Simulation summary

- tetragonal GaMn2Ge (I4mm, no. 107), (110) face, 5.7 Å thick film: MACE-MPA-0 (machine-learned potential) surface energy per unit area 1.33 J/m^2
- RbPdF6 (R-3m), (11-20) surface, 7.7 Å film: HSE03 work function 9.94 eV
- tetragonal ordered FeGe0.5Si0.5 (P4/mmm, no. 123), (110) face, 5.9 Å thick film: r2SCAN (remark: doubtful) surface energy per unit area 1.20 J/m^2
- alpha-Co2Si, Al(Co) (site 2 of 2), 1-in-16 replacement: v2-sregTM N(E) within ~0.4 eV of EF 0.722 states/eV per atom, spin polarisation of the electronic states near the Fermi level -8.76 %, net μ_spin per cell 6.412 Bohr magnetons, maximum atom-resolved spin moment 0.720 Bohr magnetons
- rhombohedral Sn3CuAu3 (R-3, no. 148): r2SCAN atomic volume 22.1 Å³ per atom
- LaCoNi (P-6m2), neutral Co interstitial, 24-atom cell: HSE06 (remark: doubtful: the average over energy may be far from the value at the Fermi level itself, and can even change the other way) N(E) within ~0.4 eV of EF 0.404 states/eV per atom
- Li2SrAsH (Cmcm), (100) surface, 4.2 Å film: PET-OMat-S (machine-learned potential) surface energy per unit area 0.58 J/m^2
- Ti6CoSe2 (P31m), neutral Ti vacancy (11-fold site), 27-atom cell: HSE06 N(E) within ~0.4 eV of EF 0.564 states/eV per atom